First-principles data

compound; system; theory; remark; result
amorphous InGaZnO4 of low density (5.53 g/cm³); "O atom (bonded to 3 Ga; 2.71 Å from the defect) at an O vacancy holding one H (charge -1; as H on metal; the missing O was bonded to 1 In, 1 Ga and 1 Zn; nearest metals Ga at 1.8 Å, Zn at 1.9 Å, In at 2.6 Å, Ga at 2.8 Å and Ga at 3.4 Å)"; LAK on r2SCAN geometries; "such values missed their lab check; a learned potential made the glass; metals trap two of the electrons, and in HSE06 such forms are almost never as stable as charge +1"; ¹⁷O quadrupole coupling C_Q (eQV_zz/h) 4.79 MHz
amorphous In-Ga oxide (In:Ga = 1:1); O atom (bonded to 1 In and 2 Ga at 1.81 to 2.32 Å), defect-free, quenched sample 2; LAK on r2SCAN geometries; "such values missed their lab check; a learned potential made the glass"; ¹⁷O quadrupole coupling C_Q (eQV_zz/h) -3.65 MHz
amorphous Ga-Zn-O with Ga:Zn = 5:1; "O atom (bonded to 3 Ga; 2.12 Å from the defect) at an O vacancy (charge +2; the missing O was bonded to 2 Ga and 1 Zn; nearest metals Ga at 2.0 Å, Zn at 2.4 Å, Ga at 2.9 Å, Ga at 3.0 Å and Ga at 3.1 Å)"; r2SCAN; "such values missed their lab check; a learned potential made the glass; includes a lasting rearrangement of the glass"; "¹⁷O quadrupole coupling C_Q (eQV_zz/h) 4.82 MHz; EFG asymmetry parameter η 0.33"
amorphous In-Ga-O with In:Ga = 1:5; "O atom (bonded to 1 In and 2 Ga; 2.54 Å from the defect) at interstitial H (charge -1; as H on metal; nearest metals Ga at 1.6 Å, In at 2.5 Å, Ga at 3.0 Å, Ga at 3.2 Å and Ga at 3.5 Å)"; LAK on r2SCAN geometries; "such values missed their lab check; a learned potential made the glass; usually not the lowest form at this charge"; ¹⁷O quadrupole coupling C_Q (eQV_zz/h) 4.91 MHz
amorphous InGaZnO_x (In/Ga/Zn molar ratio 10/1/1); "O atom (bonded to 4 In; 3.56 Å from the defect) at an O vacancy holding one H (charge -1; as H on metal; the missing O was bonded to 4 In; nearest metals In at 2.2 Å, In at 2.4 Å, In at 2.5 Å, In at 2.6 Å and In at 2.6 Å)"; r2SCAN; "such values missed their lab check; a learned potential made the glass; it may ionize in a larger cell; metals trap two of the electrons, and in HSE06 such forms are almost never as stable as charge +1"; "¹⁷O quadrupole coupling C_Q (eQV_zz/h) -1.73 MHz; EFG asymmetry parameter η 0.71"
amorphous InGaZnO_x (In/Ga/Zn molar ratio 2/1/1); "O atom (neighbours Ga at 1.88 Å (which has 4 O), In at 2.12 Å (5 O), In at 2.27 Å (6 O), In at 2.51 Å (5 O); 2.84 Å from the defect) at an O vacancy holding one H (charge +1; as H on metal; the missing O was bonded to 3 In and 1 Ga; nearest metals In at 2.0 Å, Ga at 2.0 Å, In at 2.7 Å, In at 3.3 Å and Ga at 3.6 Å)"; LAK on r2SCAN geometries; "such values missed their lab check; a learned potential made the glass"; "¹⁷O quadrupole coupling C_Q (eQV_zz/h) -1.52 MHz; EFG asymmetry parameter η 0.68"
amorphous In-Ga-Zn oxide (In:Ga:Zn = 2:1:2); "O atom (bonded to 2 In, 1 Ga and 1 Zn; 3.98 Å from the defect) at interstitial H (charge -1; as H on metal; nearest metals In at 1.9 Å, In at 2.0 Å, Zn at 3.1 Å, Zn at 3.2 Å and In at 3.3 Å)"; HSE06 on r2SCAN geometries; "such values missed their lab check; a learned potential made the glass; the structure isn't a minimum in HSE06; usually not the lowest form at this charge"; ¹⁷O quadrupole coupling C_Q (eQV_zz/h) -1.45 MHz
amorphous In-Zn-O with In:Zn = 1:3; "O atom (bonded to 2 In and 2 Zn; 3.15 Å from the defect) at interstitial H (charge -1; as H on metal; nearest metals Zn at 1.7 Å, Zn at 1.7 Å, In at 2.6 Å, Zn at 2.8 Å and Zn at 3.0 Å)"; r2SCAN; "such values missed their lab check; a learned potential made the glass; usually not the lowest form at this charge; includes a lasting rearrangement of the glass"; "¹⁷O quadrupole coupling C_Q (eQV_zz/h) 1.53 MHz; EFG asymmetry parameter η 0.73"